Simulation summary

According to r²SCAN+U, VNbYCaO₆ (space group Pc, No. 7) has a K_0 of 165 GPa.

At the r²SCAN level, ZnB₄S₇ (space group C2, No. 5) shows a K_0 of 88 GPa.

At the r²SCAN level, Pd2Pt8As3Se5 (space group P1) shows a K_0 of 142 GPa.

According to r²SCAN+rVV10, GeSi₃ (space group R3m, No. 160) has a K_0 of 93 GPa.

At the PBEsol level, Pd₄H₃ (space group Cmmm, No. 65) shows a K_0 of 201 GPa.

According to r²SCAN+rVV10, Po₂Te₃ (space group P3₁21, No. 152) has a K_0 of 29 GPa.

According to r²SCAN, LaBi2Al5S12 (space group I41/acd) has a K_0 of 78 GPa.

According to r²SCAN, Al₃CuCo (space group P4/nmm, No. 129) has a K_0 of 126 GPa.

At the r²SCAN+rVV10 level, WHgSe₂ (space group P6̄m2, No. 187) shows a K_0 of 44 GPa.

According to r²SCAN, HgLi₂GeTe₄ (space group I4̄2m, No. 121) has a K_0 of 28 GPa.

According to r²SCAN, Ga₃Ni₂Ca₃ (space group Cmcm, No. 63) has a K_0 of 57 GPa.

At the r²SCAN+U level, Ti₃O₄ (space group Cmc2₁, No. 36) shows a K_0 of 185 GPa.